First-principles data

| formula | symmetry | method | result |
|---|---|---|---|
| Sr3GdB3N6 | R-3m | DFT-r2SCAN | density 4.16 g/cm³; energy above competing phases 105 meV/atom; cohesive energy 5.64 eV/atom |
| BaTeI | Immm, orthorhombic | r²SCAN+rVV10 | density 5.01 g/cm³; energy above competing phases 32 meV/atom; cohesive energy 3.81 eV/atom |
| Ni3ZnGa2 | P-6m2, hexagonal | DFT-r2SCAN | density 7.61 g/cm³; cohesive energy 3.83 eV/atom; states at Fermi level 0.278 per eV per atom |
| LiZrPt2 | Fm-3m | DFT-r2SCAN | density 12.46 g/cm³; cohesive energy 5.60 eV/atom; states at Fermi level 0.459 per eV per atom |